| compound | space group | system | method | remark | result |
|---|---|---|---|---|---|
| Li2PbCrO4 | I-42m | - | SCAN | - | hole effective mass m_h* harmonically averaged over directions 0.412 m₀; maximum local spin moment 1.796 Bohr magnetons |
| KHfS2 | R-3m, no. 166 | - | OFR2 | - | density of states within about 0.2 eV of the Fermi energy 0.368 states/eV per atom; ⟨v_F⟩ 5.667 10⁵ m/s |
| Ba3ZnAlSn2 | Imm2, no. 44 | - | r2SCAN+D3(BJ)-ATM+SOC | - | calculated E_gap 0.00 eV |
| PdAuSn6 | R-3, no. 148 | - | SOGGA | doubtful: it includes the strain energy of another functional's geometry | formation energy from the elements -0.21 eV/atom |
| Na2ScRuO6 | Fm-3m, no. 225 | - | MS0 | - | average volume per atom 12.1 Å^3/atom |
| Nb17O47 | P2/m, no. 10 | - | DFT (PBEsol) | - | average volume per atom 14.4 Å^3/atom |
| Na2MoF6 | P-31m, no. 162 | +1.5% (10-10) biaxial strain | PET-OMat-S (machine-learned potential) | - | average volume per atom 14.5 Å^3/atom |
| BaSrAu2S2Br2 | P4mm, no. 99 | - | PET-MAD-S 1.6 (machine-learned potential) | without LO-TO splitting | highest Γ-point phonon frequency 201 cm^-1 |
| Na2AgAuS2 | P-6m2, no. 187 | - | DFT (r2SCAN) | - | average volume per atom 20.6 Å^3/atom |
| LaTlInSbSe4 | P2/m, no. 10 | - | DFT (r2SCAN) | doubtful: the gap is so narrow that the bands may be inverted | electron effective mass 0.19 m₀ |
| CdPd5Zn2 | P4_2/mmc, no. 131 | - | DFT (r2SCAN) | - | calculated E_gap 0.00 eV |
| ZrMoSe2Te2 | P2/m | - | PBEsol+SOC | - | calculated E_gap 0.00 eV |